Within r2SCAN+rVV10, the rearranged, fluorinated (10-10) surface of wurtzite ZnO with fluorine on it, after adsorbing 1.5 molecules of HF per square nanometer (lateral cell area of 1.34 nm²) (remark: a rebuilt layer, which a real surface needn't reach; from a provisional projection) is found to have a pre-modification mean ICOHP of the back bonds to Zn that survive, at surface O that becomes bonded to 1 added H of -2.41 eV and an average O-Zn back-bond ICOHP after surface modification (unbroken bonds, surface O with 1 added H) of -1.68 eV.